Computed values

At the r2SCAN level, an O atom (bonded to 1 In and 2 Zn; to 2 In and 2 Zn without the defect; 2.34 Å from the defect) at interstitial H (charge +1; as a hydroxyl; nearest metals In at 2.6 Å, In at 2.6 Å, In at 2.8 Å, Zn at 2.9 Å and Zn at 3.1 Å) in amorphous InZnO_x (In/Zn = 1/1) (remark: such values missed their lab check; a learned potential made the glass) shows a quadrupole coupling C_Q of ¹⁷O of 3.77 MHz and a field-gradient asymmetry η of 0.49.